Calculated properties

SrIr2SnSb (100) surface in P4/nmm, 6.6 Å thin film / r²SCAN / work function: 3.77 eV
MgPtCuIn (110) surface in F-43m, 4.5 Å thin film / r2SCAN+SOC / work function: 3.80 eV
Mn2Pt5Zn, thin (100)-oriented layer, parent-cubic {110} orientation, with a thickness of about 8 Å / r²SCAN / work function: 4.59 eV
TaNbSi (110) surface in Fmmm, 8.8 Å thin film / optB88-vdW / work function: 4.23 eV
Mg2Y3Ag (110) surface in P4/mmm, 5.2 Å thin film / HSE / work function: 3.53 eV
ZrAu2Ga, thin (110)-oriented layer, around 9 angstroms thick, outermost gold swapped out for palladium / HSE / work function: 3.94 eV
Ni4GeSi in Pmn21, (100) surface, 5.6 Å film / HSE / work function: 4.95 eV
V5Se4 (101) surface in I4/m, 12.3 Å thin film / HSE (remark: doubtful: the cells may differ in a second way, such as a distortion that only some of them made, so their differences needn't come from the stated change) / work function: 3.98 eV